Calculated properties

B at the Σ9 (221)[1-10] symmetric tilt grain boundary in fcc Rh, interstitial, 4.62 solute atoms per nm²; DFT-r2SCAN; minimum B-Rh internuclear distance: 2.10 angstrom; boron solute charge by Bader partitioning: 0.21 e; change in grain boundary normal expansion with respect to the clean boundary: 0.17 angstrom